Computed values

We ran r2SCAN on Zr9Co2P4 (No. 127) and found that its n(Zr 4d) per atom summed over filled states is 3.1, its band center ε_4d − EF of occupied Zr states is -1.95 eV, its n(Co 3d) per atom summed over filled states is 7.8, its band center ε_3d − EF of occupied Co states is -2.31 eV, its n(P 3p) per atom summed over filled states is 3.8 and its band center ε_3p − EF of occupied P states is -4.19 eV.